CaAu4Ag2 in I4/mmm, neutral V_Au center, 28 atoms/cell by DFT-HSE06 -> density of states within about 0.4 eV of the Fermi level 0.271 states/eV per atom
Mg14NiSn in Amm2, neutral Sn_i center, 32 atoms/cell by DFT-r2SCAN -> largest shift of a host atom 2.569 Å
Sc3Hf4Zr4 in Immm by TASK -> density of states within about 0.4 eV of the Fermi level 1.152 states/eV per atom
Mg3WN3 in Cmcm, (001) surface, slab thickness = 6.6 Å by DFT-HSE06 -> work function 3.18 eV
CaMgGe in Pnma, (100) surface, slab thickness = 7.4 Å by DFT-r2SCAN -> calculated smallest direct gap 0.186 eV
Y4Au5In in P4/mmm, (110) surface, 5.0 Å film by HSE03 (remark: doubtful: it includes the strain energy of another functional's geometry) -> surface energy 0.88 J/m2
ordered In0.6Ga0.4As0.4Sb0.6 in I-4m2 by DFT-HSE06 -> calculated smallest direct gap 0.211 eV
CsCl-type RhIn in Pm-3m, Cr substituting for Rh, 1 in 16 by PBEsol+SOC -> density of states within about 0.4 eV of the Fermi level 0.513 states/eV per atom, net spin moment of the cell 2.599 μB, largest spin moment on one atom 3.177 μB, largest orbital moment on one atom, in size 0.026 μB